Task: estimate the r²SCAN ΔSCF on r²SCAN+rVV10 geometries result for a surface Co atom (bonded to 9 Co, and to C of the adsorbate; 0.1 Å above the adsorbate-free surface's top heavy atom; one of 3 alike) beside reacted SiMe3(NHSiMe3) (split into C5H16NSi2 (on Co) and CH3 (on Co)) on bare Co(0001) (coverage 0.68 per nm²) (remark: its lab check passed, but had no case like this; other products may be lower; about the mean of a spin-split line).
Answer: Co 2p3/2 BE shift from the substrate signal -0.09 eV, initial-state term of ΔE$_B$(Co 2p3/2) relative to the substrate line -0.12 eV and core-hole screening contribution to the Co 2p3/2 BE shift relative to the substrate signal 0.03 eV